{"formula": "Ru segregant at the N-terminated Cu(111)/TiN(111) coincidence interface", "case": "solute at its lowest-energy site, one per 0.66 nm², with TiN strained -2.4% and -2.4% to fit a 4:3 surface-cell match at 30° rotation", "xc": "r2SCAN meta-GGA", "remark": "an idealized interface, with no sites tried inside the TiN; the two sides sheared, so it depends on the coverage", "shortest Ru–N interatomic distance involving the solute [Å]": 2.05, "shortest Ru–Cu interatomic distance involving the solute [Å]": 2.54, "shortest Ru–Ti interatomic distance involving the solute [Å]": 2.73, "Bader charge on the Ru solute atom [e]": 0.39, "Hirshfeld spin moment of the Ru solute [μ_B]": 0.00, "Voronoi atomic volume of segregated Ru [Å3]": 11.1}